Ti8SiGeC4S2 (Imm2) by GGA-PBEsol => theoretical bandgap energy 0.00 eV
dicesium oxide (R-3m, No. 166) by HSE06+D3(BJ) => theoretical bandgap energy 2.08 eV [observed: Cs2O (phase not stated): band gap = 2.0 eV (film, n-doped surface layer)]
tetrapotassium cadmium hexachloride (R-3c, No. 167), (0001) biaxial strain, ε = +1.5% by HSE06 => theoretical bandgap energy 5.39 eV
Rb2PbBr4 (C2/m) by M05-2X => theoretical bandgap energy 6.22 eV